Simulation summary

C_S in free-standing monolayer 2H-MoS<sub>2</sub> / r2SCAN+rVV10 (remark: a lower bound, as the guest's own compounds aren't counted; not checked against measurements) / formation energy when neutral (Mo-rich, with C from graphite) 2.49 eV / formation energy when neutral (S-rich, with C from graphite) 3.88 eV